DFT results

| Formula | Symmetry | Case | Functional | Result |
|---|---|---|---|---|
| cobalt(II) selenide | P-3m1 | tellurium-on-selenium substitution (Te_Se), 1 out of 18 | r2SCAN+rVV10+SOC | density of states within about 0.4 eV of the Fermi level 0.936 states/eV per atom |
| CoFeTi2Sb2 | I-42d | neutral iron vacancy (V_Fe), 24-atom supercell | GGA-PBEsol | density of states within about 0.4 eV of the Fermi level 0.824 states/eV per atom; spin polarisation near the Fermi level -16.44 %; net spin moment of the cell 1.64 μB; largest spin moment on one atom 0.786 μB |